{"formula": "CoNiAl₁₂", "sg": "P-1", "xc": "HSEsol", "average DOS within approximately ±0.4 eV of the Fermi level [states/eV per atom]": 0.310}
{"formula": "WCo₃", "sg": "R-3m", "xc": "r2SCAN", "average DOS within approximately ±0.4 eV of the Fermi level [states/eV per atom]": 0.588, "spin polarisation in the vicinity of the Fermi level [%]": -9.39, "maximum site-projected spin moment [Bohr magnetons]": 0.834}
{"formula": "BaFeCoP₂", "sg": "C2", "xc": "HISS", "average DOS within approximately ±0.4 eV of the Fermi level [states/eV per atom]": 0.261}
{"formula": "Ni₂PdAuSn₂", "sg": "P4/nmm", "xc": "PBEsol", "average DOS within approximately ±0.4 eV of the Fermi level [states/eV per atom]": 0.580}